First-principles data

InB4P5 (R3m) by LDA (remark: doubtful) => D(E) averaged from about 0.2 eV below to about 0.2 eV above EF 0.160 states/eV per atom
PdNi3Si4 (Pm) by LDA => D(E) averaged from about 0.2 eV below to about 0.2 eV above EF 0.278 states/eV per atom
epsilon-Ag3Sn (Pmmn), +2.4% (010) biaxial strain, out-of-plane dimension fixed by PW91 => D(E) averaged from about 0.2 eV below to about 0.2 eV above EF 0.290 states/eV per atom
MoTi3NbN5 (I4mm), at the lattice parameters of HfTi3NbN5 by PBEsol => D(E) averaged from about 0.2 eV below to about 0.2 eV above EF 0.493 states/eV per atom
TiPdSi2 (Pmc2_1), under biaxial strain of -1% in the (100) plane by RPBE => D(E) averaged from about 0.2 eV below to about 0.2 eV above EF 0.432 states/eV per atom
MoZrS4 (Cmmm), at 3 GPa by PBEsol => D(E) averaged from about 0.2 eV below to about 0.2 eV above EF 0.706 states/eV per atom
Cu2NiSn (Pm), shear strain of +3% between the [001] and [010] directions by rSCAN => D(E) averaged from about 0.2 eV below to about 0.2 eV above EF 0.433 states/eV per atom, ΔE vs. the undeformed cell 1.881 meV per atom, shear component of the stress tensor 1.485 GPa
AsTe (Fm-3m), under biaxial strain of -0.5% in the (001) plane by revTPSS => D(E) averaged from about 0.2 eV below to about 0.2 eV above EF 0.519 states/eV per atom, average Fermi velocity 15.22 10⁵ m/s, ΔE vs. the undeformed cell 0.638 meV per atom, mean in-plane stress σ∥ (positive = tensile) -0.786 GPa
W5Mo2 (Fmmm), under biaxial strain of -1.5% in the (001) plane by PBE => D(E) averaged from about 0.2 eV below to about 0.2 eV above EF 0.486 states/eV per atom, ΔE vs. the undeformed cell 12.84 meV per atom, mean in-plane stress σ∥ (positive = tensile) -8.533 GPa
VCoNiSi6 (I4mm), under biaxial strain of +2% in the (001) plane by revTPSS => D(E) averaged from about 0.2 eV below to about 0.2 eV above EF 0.350 states/eV per atom
CuScAsCl, sheet by LDA (VWN) => D(E) averaged from about 0.2 eV below to about 0.2 eV above EF 0.940 states/eV per atom
ordered In0.5Ga0.5 (Aem2), +1.2% axial strain in the [001] direction by LAK => D(E) averaged from about 0.2 eV below to about 0.2 eV above EF 0.192 states/eV per atom
BaCaVO4 (I4mm), -3% biaxial strain in the (100) plane by PBEsol (remark: doubtful: the k-mesh, or the interpolation on it, may be too coarse) => D(E) averaged from about 0.2 eV below to about 0.2 eV above EF 0.372 states/eV per atom
PbPd2O3 (Cmmm) by r2SCAN+rVV10 => D(E) averaged from about 0.2 eV below to about 0.2 eV above EF 0.537 states/eV per atom
ScAg2 (I4/mmm), +1.5% uniaxial strain along [110] by LDA => D(E) averaged from about 0.2 eV below to about 0.2 eV above EF 0.439 states/eV per atom
CdSnSb2 (P3m1), +3% axial strain in the [0001] direction by PBEsol => D(E) averaged from about 0.2 eV below to about 0.2 eV above EF 0.299 states/eV per atom, ΔE vs. the undeformed cell 4.432 meV per atom, σ_uniaxial (tensile > 0) 1.687 GPa
Ge5C (I-4m2) by SCAN => D(E) averaged from about 0.2 eV below to about 0.2 eV above EF 0.088 states/eV per atom
LaYTe6 (Amm2) by optB88-vdW (remark: doubtful) => D(E) averaged from about 0.2 eV below to about 0.2 eV above EF 0.244 states/eV per atom
Cd3B2Ge3C2 (P-6m2), external pressure of 6 GPa by r²SCAN => D(E) averaged from about 0.2 eV below to about 0.2 eV above EF 0.301 states/eV per atom
Ti3Co3GeSi2 (P-62m) by r²SCAN => D(E) averaged from about 0.2 eV below to about 0.2 eV above EF 0.685 states/eV per atom
Ba2AuSbTe4 (Pmmm) by r²SCAN (remark: doubtful) => D(E) averaged from about 0.2 eV below to about 0.2 eV above EF 0.222 states/eV per atom
RuAu4 (R-3m), -0.75% biaxial strain in the (0001) plane by r²SCAN => D(E) averaged from about 0.2 eV below to about 0.2 eV above EF 0.481 states/eV per atom, spin polarization near the Fermi level -22.34 %, maximum atom-resolved spin moment 1.476 Bohr magnetons
cubic perovskite BaMoO3 (Pm-3m) by r2SCAN+SOC => D(E) averaged from about 0.2 eV below to about 0.2 eV above EF 0.369 states/eV per atom
CuNiSeTe (R3m), at 12 GPa by AM05 => D(E) averaged from about 0.2 eV below to about 0.2 eV above EF 0.571 states/eV per atom, average Fermi velocity 5.931 10⁵ m/s